Simulation summary

r2SCAN gives interstitial H near the HfO2/In-terminated InAs(001) interface (1.3 Å into the InAs from interface 1, the upper cation-terminated (001) face of InAs against HfO2, bonded to 1 O at charge +1, bonded to 1 O at charge -1, Fermi level at the VBM of InAs, against H2 molecules) (remark: one site in one model; not checked against measurements) an E^f (q = 0) of 1.24 eV.
r2SCAN on HSE06 geometries predicts that Re on Si's site in β-Si3N4 (P63/m) (charge +2, spin 1/2, about Cs symmetry, nucleus: Re with 4 N at 1.84 to 1.87 Å, part of the defect and with the most spin) (remark: transition-metal guests' couplings missed their lab check; the orbital term is left out, and may be large) has an anisotropic ¹⁸⁷Re hyperfine constant b (A∥ = a + 2b) of 172 MHz.
G₀W₀@r2SCAN + r2SCAN relaxation energies gives interstitial Au in rutile MgF2 (P42/mnm) (remark: a lower state may be missing; spin-orbit coupling matters here, and is left out; less sure for a partly filled d or f shell; an unsure finite-size correction; the carriers may be the host's own; a charge may not be stable; the host's gap may be too narrow; the guest may have taken a host atom's site; not converged with the cell's size; not checked against measurements) a triple donor level (3+/2+) above Ev of 2.21 eV.
r2SCAN+rVV10 gives the antipolar Pbca phase of Hf0.5Zr0.5O2 with Tb substituted on 18.8% of the cation sites and 4.69% of the O sites vacant for charge compensation (stress-free, one quasi-random Hf13Zr13Tb6O61 cell) (remark: the antipolar phase is strongly distorted; a more distorted form of the stress-free antipolar phase is lower) an effective coordination of O atoms of 3.4 and a d_mean(O), bond length of 2.159 Å.
LDA predicts that an antiparallel bilayer of GaSe-type AlSe on SnS2 in AbC AccA stacking (sites lettered from the bottom, anions in capitals, strained to a common lattice) (remark: not checked against measurements) has a vertical distance between the nearest atomic planes of adjacent layers of 2.968 Å, a potential step (top vacuum minus bottom vacuum) of 188.4 mV, an interlayer shear phonon frequency with the layers treated as rigid of 18.9 cm⁻¹ and an interlayer breathing mode frequency in the rigid-layer approximation of 32.6 cm⁻¹.
ωB97M-V/SMD//B3LYP-D4 gives the aqueous etch step in which acetic acid breaks the In-O bond of the In2O3 model cluster In(OH)2(H2O)-OIn(OH)2(H2O) (3 further explicit waters, etchant at 1 mol/L, a path on which the metal first binds the new group) (remark: this method missed its lab check; the metal has fewer neighbors than in many solids, so may react far more easily than its film; the metal may hold too few waters; ωB97M-V's barriers on metals are below measured ones; forms with a further bridge, which can be much lower, were left out) an in vacuo electronic energy contribution to the free energy of activation at 25 °C of 7.0 kJ mol⁻¹, an implicit-solvent correction to the activation free energy at 25 °C of 15.0 kJ mol⁻¹, a zero-point energy contribution to the Gibbs free energy of activation at 25 °C of 11.9 kJ mol⁻¹, a thermal enthalpy correction to ΔG‡ (excluding ZPE) at 25 °C of -4.5 kJ mol⁻¹ and a ΔG‡ − ΔH‡ at 25 °C (entropic term, −TΔS‡) of 8.4 kJ mol⁻¹.
r2SCAN molecular dynamics gives one impact of a neutral 15 eV Ar atom on F/Si(100) at a coverage of 13.5 atoms/nm² (starting from the clean p(2×2) buckled-dimer surface) (incident along the normal, aimed at a point 0.1 Å from the middle of the widest gap between the top atoms, on a line that passes 1.44 Å from F 0.5 Å below the top and 0.89 Å from Si 3.5 Å below the top, slab at 0 K, depths below the host's highest atom, negative above it) (remark: one trajectory, not a mean) a net potential-energy increase ΔEp after 289.8 fs of 5.85 eV and a net potential-energy increase ΔEp after 331.8 fs of 6.20 eV.
HSE06 ΔSCF on r2SCAN+rVV10 geometries predicts that a Cl atom (bonded to B; Cl-B 1.90 Å; one of 2 alike) of intact adsorbed BCl3 on bare GaAs(110) surface (coverage 0.74 per nm²) (remark: its lab check passed, but had no case like this) has a Cl 2p3/2 core ionization energy (relative to the vacuum level of the surface with no adsorbate, calibrated using one experimental peak) of 204.24 eV.
RPBE//rev-vdW-DF2 gives the reaction Rh(Me-amd)(CO)2* → Rh(CH3NC(CH3)NCH2)(CO)2* + H* on Rh(111) precovered with 1.9 Me-amd per nm² (1.57 nm² cell, Me-amd: N,N'-dimethylacetamidinate) (remark: it binds differently on the clean surface) an ETS(covered) − ETS(clean), both relative to the gas phase of 1.76 eV.
rev-vdW-DF2//r2SCAN+rVV10 predicts that the etch step (*O)SiF3 + HF(g) + NH3(g) → *OH + NH3(g) + SiF4(g) (HF breaking the last Si-O back bond, with NH3 as the proton's relay; once the site has reacted with 1 HF) on hydroxylated α-quartz SiO2(0001) surface with a geminal silanol density of 9.7 OH/nm² (1.44 nm² cell) (remark: not checked against measurements; a proton is already shared or passed in the adsorbed state) has a co-adsorption energy of both molecules before reaction (negative if bound) of -1.39 eV.
r2SCAN molecular dynamics gives the recoil ejection of HfF from the surface of reconstructed bare monoclinic HfO2(001) with 8.5 nm⁻² of O sites then each taken by 2 F (kick along the outward normal to the group HfF as a whole, which has 1 Hf-O and 5 Hf-F bonds to the surface and whose Hf lies 1.57 Å below the highest atom, 1.06 nm² cell at 0 K) (remark: not checked against measurements; may be off, as the trajectory didn't conserve energy well) an estimated asymptotic outward kinetic energy of HfF4 for an initial recoil energy of 6.349 eV of 0.17 eV.
optB88-vdW on rev-vdW-DF2 geometries predicts that an ordered monolayer of the carboxylic acid C13H26O2 (R-COOH → RCOO* + ½ H2, R = dodecyl) on bare Al(111) (4.84 molecules per nm², 1 per cell) (remark: not checked against measurements; noisy by about 0.05 eV) has a bare-substrate work function of 4.26 eV.
r2SCAN gives a periodically ordered alloy containing 1 Te_P per 8 P lattice sites in InP (indium monophosphide) (F-43m) (neutral In8P7Te cell of symmetry F-43m, in tension along [111], other stresses relaxed) (remark: not checked against measurements; earlier instabilities weren't tested) a theoretical tensile strength, taken at the first true-stress peak of 9.76 GPa, an engineering strain corresponding to the ideal tensile strength of 16.7 % and an ideal tensile strength change (σ_alloy − σ_host)/σ_host of -22.5 %.
PBE0-D3(BJ)/SMD//B3LYP-D4 gives aqueous H2O2/HCl oxidation of the Si-H bond, with Si(SiH3)2F-H as a cluster model of silicon (3 further explicit waters, etchant at 1 mol/L, its parts already together, multistep oxidation) (remark: this method missed its lab check; the change with temperature is unreliable) a log10 of the reaction rate per bond in 1/s from the Eyring equation at 80 °C with the preassociated etchant complex at 1 M of -4.0.
r2SCAN predicts that a Zn atom (bonded to 4 O; to 3 O without the defect; 2.54 Å from the defect) at interstitial H (charge +1; as a hydroxyl; nearest metals Zn at 2.4 Å, Zn at 2.5 Å, Zn at 2.6 Å, Zn at 2.6 Å and Ga at 2.8 Å) in amorphous Ga-Zn oxide (Ga:Zn = 1:5) (remark: not checked against measurements; a learned potential made the glass; without the cell's charged background, about 0.2 eV higher per unit of positive charge; with the core hole its sign may differ) has an initial-state ΔBE(Zn 1s) vs. the Zn mean in the defect-free film of -0.17 eV and a Zn 1s binding energy shift in the initial-state approximation, relative to the same atom without the defect of -0.30 eV.
binary-encounter-Bethe (BEB) theory on G0W0 levels//ωB97X-D3(BJ) gives gaseous As(NH2)3 (name: triaminoarsine) (remark: not checked against measurements) an electron-impact total ionization cross section (TICS) at 70 eV of 12.6 Å², an electron-impact total ionization cross section (TICS) at 100 eV of 12.2 Å², an electron-impact total ionization cross section (TICS) at 200 eV of 9.59 Å², an electron-impact total ionization cross section (TICS) at 500 eV of 5.60 Å² and an electron-impact total ionization cross section (TICS) at 1000 eV of 3.38 Å².